DFT results

CuSnO3 in Pmma
functional: PBEsol+SOC
magnetic moment: 0.20 Bohr magnetons per atom

(010)-oriented MnCoB2 surface in Pmc2_1, slab thickness = 11.9 Å
functional: PBEsol
magnetic moment: 0.68 Bohr magnetons per atom

CoCu in R-3m, (11-20) surface, 7.4 Å film
functional: r²SCAN+rVV10
magnetic moment: 0.94 Bohr magnetons per atom

V3Mn2Fe in P4/mmm
functional: r2SCAN
remark: doubtful
magnetic moment: 0.19 Bohr magnetons per atom

MgV2Cl6 in C2/m, 2D form, 1 layer thick
functional: rVV10
remark: not the ground state
magnetic moment: 0.67 Bohr magnetons per atom

Ti4In, slab cut parallel to the (010) plane, ~8 Å thick ({001} of the parent tetragonal lattice), outermost In replaced by Tl
functional: PBEsol
magnetic moment: 0.28 Bohr magnetons per atom

Fe2AgAl3 in P4/mmm
functional: r2SCAN
magnetic moment: 0.18 Bohr magnetons per atom

(110)-oriented Mn3Co5Ni2 surface in P4/mmm, slab thickness = 6.9 Å
functional: r2SCAN
remark: not the ground state
magnetic moment: 2.21 Bohr magnetons per atom

CrRu5Al4 in P4/mmm
functional: HSE06
magnetic moment: 0.18 Bohr magnetons per atom

(010)-oriented Li2NiO3 surface in C2/m, slab thickness = 8.4 Å
functional: HSE06
magnetic moment: 0.17 Bohr magnetons per atom

lacunar spinel V4GaSe8 in F-43m, (001) surface, 15.1 Å film
functional: HISS
magnetic moment: 0.54 Bohr magnetons per atom

(11-20)-oriented hexagonal CsVCl3 surface, slab thickness = 14.4 Å
functional: r²SCAN+rVV10
remark: not the ground state
magnetic moment: 0.60 Bohr magnetons per atom

(100)-oriented CeTiGe surface in P4/nmm, slab thickness = 8.0 Å
functional: GAM
magnetic moment: 0.60 Bohr magnetons per atom

Zr2VSe6 in R-3
functional: HSE06+D3(BJ)
magnetic moment: 0.11 Bohr magnetons per atom

HfVO4 in Pmc21
functional: rSCAN
magnetic moment: 0.17 Bohr magnetons per atom

WTi3O8 in Immm, (010) surface, 9.8 Å film
functional: HSE12s
magnetic moment: 0.17 Bohr magnetons per atom

Er4Co4BC3 in Fmmm
functional: HSE06
magnetic moment: 1.48 Bohr magnetons per atom

CoPt2Ni4, slab cut parallel to the (100) plane, thickness t ≈ 8 Å (ordered-cell indices), Au substitution at the outermost Pt sites
functional: r2SCAN
remark: doubtful: the cell isn't fully relaxed
magnetic moment: 0.79 Bohr magnetons per atom

CoNiCuAl3 in P4mm
functional: PBEsol+SOC
magnetic moment: 0.06 Bohr magnetons per atom

FeCo3Ga2 in P4/mmm
functional: MS2
magnetic moment: 0.90 Bohr magnetons per atom

Fe5Co3Pt2 in P4/mmm
functional: r2SCAN
magnetic moment: 2.17 Bohr magnetons per atom

PuB12 in Fm-3m
functional: PBEsol+SOC
magnetic moment: 0.28 Bohr magnetons per atom

MnPt4Co2Ni2 in Immm
functional: r²SCAN+rVV10
magnetic moment: 1.13 Bohr magnetons per atom

(110)-oriented CoPd3 surface in P4/mmm, slab thickness = 5.7 Å
functional: HSE06
magnetic moment: 0.82 Bohr magnetons per atom